Compound & Case & Method & Remark & Ordinary component of the high-frequency dielectric tensor, E ⊥ c & Electronic dielectric constant along [0001] \\
\hline
GaN (wurtzite), Mg content 16.7% and Ti content 16.7% of cation sites & (0001) film, equibiaxial strain +2%, one SQS realization, cell contents Ga₃₂Mg₈Ti₈N₄₈ & PBEsol & the same calculation in r2SCAN+rVV10 missed its lab check & 6.44 & 6.70 \\